Computed values

We ran PBEsol+DMFT at 600 K with a fixed double counting on CaNiPd4 in P-6m2, hexagonal (double counting: fixed, kelvin: 600) and found that its magnetic ions' share of the states at the poorer edge of the gap by DMFT, taken as 0 if there is no gap or a wide band sets it is 0.00 %.

When Be3N2 in Ia-3 is calculated with the RPA on two polymorphs, the correction by the RPA to the energy above the start is 0.0 meV per atom, the energy above the start by the RPA is 0.0 meV per atom and the lowering by the RPA of the energy above the start is 0.0 meV per atom.

When TaF in P-1, triclinic is calculated with r²SCAN, the formation energy is -1.99 eV/atom.

We ran r²SCAN on Sr2MgAlN3 in P21/c and found that its density is 3.99 g/cm³, its energy above competing phases is 45 meV/atom and its cohesive energy is 4.37 eV/atom.